Simulation summary

| Crystal | Space group | Case | Functional | Remark | Result |
|---|---|---|---|---|---|
| dimer-reconstructed Si(100)-(2×1) surface with each dimer atom capped by one H | - | etch step (*Si)2SiCl2 → the surface without it + SiCl2(g) (SiCl2 leaving; once the site has reacted with 1 HCl), in-plane supercell area: 1.18 nm2 | HSE06-D3(BJ)//r²SCAN+rVV10 with a ωB97M-V cluster correction | r2SCAN+rVV10 missed its lab check on barriers; a spin crossing wasn't calculated; its electronic state is in doubt; the saddle may be that of another motion | activation energy 3.05 eV; reverse activation barrier relative to the adsorbed products 0.05 eV |
| bare alpha-Al2O3 (0001) | - | surface Al atom (bonded to 3 O, and to Cl of the adsorbate; 0.6 Å above the adsorbate-free surface's top heavy atom) beside reacted HCl (split into Cl (on Al) and H (on O)), coverage = 0.73/nm2 | PBEsol ΔSCF on r²SCAN+rVV10 geometries | its lab check passed, but had no case like this; other products may be lower | ΔBE(Al 2p3/2) vs. the substrate peak 0.09 eV |
| H-transfer step from adsorbed MoO(OH)Br2 to the Mo(321) surface, MoO(OH)Br2* → MoO2Br2* + H* | - | - | harmonic transition-state theory on r²SCAN+rVV10//rev-vdW-DF2 | the same calculation in rev-vdW-DF2 missed its lab check on barriers | log10(k_1/s⁻¹), forward step, T = 200 °C 8.4; log10(k_1/s⁻¹), forward step, T = 300 °C 9.2; log10(k_1/s⁻¹), forward step, T = 400 °C 9.7; log10 of the reverse rate constant in s⁻¹ at 300 °C, per site at unit coverages -1.2 |
| Sn on S's site in free-standing monolayer 1T-HfS2 | - | - | r²SCAN+rVV10 | depends on the cell's size; a carrier spreads over the cell; not checked against measurements | formation energy when neutral (from α-Sn and α-S) 4.45 eV |
| gas-phase ion-pair formation e⁻ + PH2(SMe) → PH2⁺ + SMe⁻ + e⁻ | - | - | CCSD(T)//ωB97X-D3(BJ) | not checked against measurements | thermodynamic energy threshold E_thr at 0 K 10.67 eV |
| TiOsGe | No. 46 | at the r2SCAN equilibrium geometry, lattice constants ordered c < a < b | LAK | - | resistivity–mean free path product for transport along a, constant-λ approximation 30.8 ×10⁻¹⁶ Ω m²; ρ₀λ product along b (constant mean free path approximation) 79.3 ×10⁻¹⁶ Ω m²; product of bulk resistivity and electron mean free path for current along c, with constant mean free path 73.5 ×10⁻¹⁶ Ω m²; resistivity-mean free path product ρλ in the constant-λ approximation (from the orientationally averaged conductivity) 51.1 ×10⁻¹⁶ Ω m² |
| pristine Ru(0001) | - | Cl atom (in ClTi; bonded to Ti) of the adsorbed product of the step TiCl2* → TiCl* + Cl* (earlier: TiCl4 dissociates at its bond to Cl, then the fragment gives Cl to the face), coverage = 0.99/nm2 | RPBE ΔSCF on r²SCAN+rVV10 geometries | its lab check passed, but had no case like this; the product may have lower forms; a charge-transfer final state, so the main line may lie higher | binding energy E_b of the chlorine 2p3/2 level with respect to the Fermi energy after calibration to one experimental line 197.97 eV |
| reaction IrH(PF3)4(gas) + 1/3 Si3H8(gas) ⟶ IrSi(solid) + 4 PF3(gas) + 11/6 H2(gas) | - | - | r²SCAN+rVV10//rev-vdW-DF2 | this method missed its lab check, putting depositions too far uphill | E_elec(products) − E_elec(reactants) 1.36 eV; ΔG at 200 °C with each gas at 1 bar -2.03 eV; ΔG at 300 °C with each gas at 1 bar -2.66 eV; ΔG at 400 °C with each gas at 1 bar -3.28 eV |
| H-containing amorphous SiBCN (8 at.% H, simulated as Si28B24N54C8H10) | - | one Kr atom, at the minimum-energy site of one simulation cell, centre 3.08 Å from the closest atom of the guest-free glass, closest contact Kr···H = 3.08 Å | PBE0-D3(BJ) on r²SCAN+rVV10 geometries | not checked against measurements; the glass is a bond-switching model | E(host + dissolved gas) − E(host) − E(free gas) -0.43 eV |
| H atom transfer from adsorbed AlH(CH3)2Cl to the Al-terminated θ-CuAl2(001) surface, leaving Al(CH3)2Cl* | - | - | r²SCAN+rVV10//rev-vdW-DF2 | this method puts whole depositions too far uphill; an adsorbate has partly split | reaction energy with each species adsorbed separately 0.22 eV |
| gas-phase dissociative ionization e⁻ + (CF3)2C=CH2 → CF3CCH2 + CF3⁺ + 2 e⁻ | - | parent molecule: hexafluoroisobutene | CCSD(T)//ωB97X-D3(BJ) | - | thermodynamic energy threshold E_thr at 0 K 13.61 eV |
| clean Si(001)-(2×1) under −1.5% biaxial strain | - | reaction Al (adatom) + Si (top layer) → Al (top layer) + Si (adatom) (incorporation of an adatom), 2.29 nm² simulation cell | rev-vdW-DF2//r²SCAN+rVV10 | not checked against measurements | incorporation energy (negative if favourable) 0.10 eV |